Simulation summary

PBEsol run on Co₆PtIrSi₄ (space group No. 6) finished: average distance between Ir and its 13 nearest neighbours = 2.613 Å, average distance between Pt and its 13 nearest neighbours = 2.626 Å